Calculated properties

We ran PBEsol on GaMn2NPd (P4/mmm, no. 123) (remark: not the ground state) and found that its ΔHf is -0.21 eV/atom.
When Sb2Te3 (R-3m) (-0.75% biaxial strain in the (10-10) plane) is calculated with r²SCAN+D3(BJ), the c lattice constant is 58.46 Å, the mass density is 6.640 g cm⁻³, the mean nearest-neighbor separation is 3.010 Å, the shortest Sb nearest-neighbour distance is 2.971 Å, the longest Sb bond length in the first coordination shell is 3.185 Å and the ε⊥ (normal to the (10-10) plane) is 1.161 %. Measurements on unstrained Sb2Te3 (tetradymite, R-3m) find a density of 6.44 g/cm³.
When BaGa5Ir2 (Immm, no. 71) is calculated with PBEsol, the elastic Debye temperature θD is 241.2 K.
We ran HSE06 on Al2CoCu4 (R-3m, no. 166) and found that its net magnetization is 0.26 Bohr magnetons per atom.
When Pr2Cr12P7 (Pm) is calculated with PBE, the ΔHf is -0.52 eV/atom.
We ran MACE-MPA-0+D3(BJ) (machine-learned potential) on In2Li2S6Si (Cc, no. 9) and found that its ΔHf is -0.98 eV/atom.
When Cd4Pb4S3Se2Te3 (Pm, no. 6) is calculated with PBEsol (remark: doubtful), the electron band mass is 0.40 mₑ.
We ran LDA on Co4Ni3Ru (Pmmm, no. 47) and found that its net magnetization is 0.82 Bohr magnetons per atom.
We ran HSE06 on Cu2Ni5V (I4/mmm, no. 139) and found that its density of electronic states g(E) within roughly 0.2 eV on either side of the Fermi level is 0.304 states/eV per atom.
We ran MACE-MPA-0 (machine-learned potential) on ordered Al0.5Ga0.5 (R-3m, no. 166) ((0001)-plane biaxial strain: -0.5%) (remark: without LO-TO splitting) and found that its highest optical phonon frequency at Γ is 217 1/cm.
We ran SCAN+rVV10 on HgPb2S5Sn2 (Cm, no. 8) (remark: doubtful: it includes the strain energy of another functional's geometry) and found that its ΔHf is -0.46 eV/atom.
When Ba3SrFe2Se9 (P3m1) is calculated with r2SCAN (remark: not the ground state), the length of lattice vector a is 6.830 Å, the c lattice constant is 10.99 Å, the mass density is 4.947 g cm⁻³, the mean nearest-neighbor separation is 2.692 Å, the shortest Ba nearest-neighbour distance is 3.284 Å and the longest Ba bond length in the first coordination shell is 3.674 Å.